SiC, Al migration by the interstitial mechanism, 3C, charge +3 / RPA+ on HSE06's orbitals (remark: this method missed its lab check) / barrier to long-range migration in 3D 3.08 eV
GeO2, S migration by the interstitial mechanism, α-quartz, charge 0 / RPA+ on r2SCAN's orbitals (remark: this method missed its lab check) / migration energy barrier in the [0 0 1] direction 0.99 eV
monoclinic HfO2 in P2_1/c, interstitial cobalt diffusion, net charge 0, unpaired electrons: 1 / r2SCAN / migration barrier within the (1 0 0) plane 2.13 eV / Em (3D, upper bound) 2.95 eV
corundum Al2O3 in R-3c, interstitial nitrogen diffusion, triply positive / HSE06 (remark: r2SCAN's barrier changed by +0.36 eV from the smaller supercell to the larger, so it may not be converged in the cell's size) / E_mig for 3D diffusion 3.31 eV
TiO2 in I41/amd, Ta migration by the interstitial mechanism, anatase, charge +5 / r2SCAN (remark: In r2SCAN a form with the displaced host atom further from the guest, or the host further rearranged, lies up to 0.3 eV below the lowest compact form) / E_mig for 3D diffusion 2.26 eV
zinc blende BN in F-43m, interstitial carbon diffusion, net charge 0 / r2SCAN / E_mig for 3D diffusion 1.81 eV
GaN, interstitial phosphorus diffusion, triply positive / HSE06 / migration barrier within the (0 0 1) plane 1.23 eV
ordered zinc blende InGaAs2 in P-4m2, interstitial platinum diffusion, net charge 0 / r2SCAN / E_mig for 3D diffusion 0.67 eV